First-principles data

GGA-PBEsol gives La5YAu4In2 (I4mm) a bulk modulus B of 68 GPa.
PET-OMAD-S (machine-learned potential) predicts that orthorhombic VW$_2$Nb$_2$Ta (Cmmm, No. 65) has a bulk modulus B of 197 GPa.
PET-OMat-S (machine-learned potential) predicts that trigonal AlGa$_4$InP$_6$ (P3m1, No. 156) has a bulk modulus B of 73 GPa.
MACE-MPA-0 (machine-learned potential) predicts that tetragonal Ti$_4$Sc$_3$HfP$_4$ (I4mm, No. 107) has a bulk modulus B of 140 GPa.
GGA-PBEsol predicts that rhombohedral InBiSe$_2$ (R-3m, No. 166) has a bulk modulus B of 43 GPa.
GGA-PBEsol gives tetragonal Pb$_2$Mg$_4$BaSi (P4/mmm, No. 123) a bulk modulus B of 42 GPa.
HSE gives YFe2Ga2C (P4/mmm) a bulk modulus B of 167 GPa.
rVV10 predicts that Zr2S2SeTe (P3m1) has a bulk modulus B of 35 GPa.
SevenNet-0 (machine-learned potential) predicts that tetragonal AgZnBa$_2$N (P4/mmm, No. 123) has a bulk modulus B of 40 GPa.
PET-MAD-S 1.6+D3(BJ) (machine-learned potential) predicts that rhombohedral ordered MgSe$_{0.5}$Te$_{0.5}$ (R-3m, No. 166) has a bulk modulus B of 57 GPa.
GGA-PBEsol predicts that orthorhombic ordered Cs$_{0.25}$Rb$_{0.25}$Li$_{0.5}$Cl (Amm2, No. 38) has a bulk modulus B of 19 GPa.
PET-OMat-S (machine-learned potential) gives orthorhombic MoTi$_2$TaP$_4$ (Pmm2, No. 25) a bulk modulus B of 157 GPa.